DFT results

Mo-Ru-Ni compound Mo2Ru3Ni (space group P-6m2, No. 187), (11-20) surface, 5.4-Å-thick slab by DFT-PBEsol -> mean nearest-neighbour (NN) spacing 2.489 angstrom, distance between the top and bottom atomic planes of the slab 3.985 angstrom, shortest nearest-neighbor distance 2.332 angstrom
Nb8W2Mo (space group C2/m), (110) surface, 8.5 Å film by DFT-PBEsol -> mean nearest-neighbour (NN) spacing 2.657 angstrom, distance between the top and bottom atomic planes of the slab 7.686 angstrom, shortest nearest-neighbor distance 2.581 angstrom